Calculated properties

PbZr₀.₅Ti₀.₅O₃(001) thin-film capacitor (polar tetragonal P4mm phase) with O-terminated IrO₂(101) electrodes at zero bias (short circuit), 11 cation planes thick, ending in PbO, ordered alloy, rutile IrO2 strained to fit the film, single domain, at the interface that the polarization points away from / r2SCAN+rVV10 (remark: not checked against measurements; the electrode is strained by up to 5.9%; an interface reacted; the film reconstructed here) / N_contacts/A for Pb(film)–Ir(electrode): 9.4 per nm² / d_min(Pb_film–Ir_electrode): 2.83 Å / mean contact distance d(Pb_film–Ir_electrode): 3.20 Å